Calculations on Tl4PbSe3 (I4/mcm) with r²SCAN+rVV10 yield an elastic shear modulus of 18.4 GPa, a modulus of elasticity in tension of 47.7 GPa, a Poisson ratio of 0.30, a mass per unit volume of 9.27 g/cm³, an inverse volume compressibility of 38.9 GPa and an elastic anisotropy index Aᵁ of 0.06. In the lab, Tl4PbSe3 (tetragonal, P4/ncc) shows a density of 9.067 g/cm³ (calculated from lattice parameters, X-ray).